First-principles data

SnCN2 (P63/mmc) / HSE06 hybrid DFT / computed E_gap: 0.41 eV
ScAgSi (Pnma) / HSE06 hybrid DFT / computed E_gap: 0.00 eV
Ni4LuAs2 (P42/mnm) / r2SCAN meta-GGA / computed E_gap: 0.00 eV
RhZnLi2F8 (Cmmm) / HSE06 hybrid DFT / computed E_gap: 2.17 eV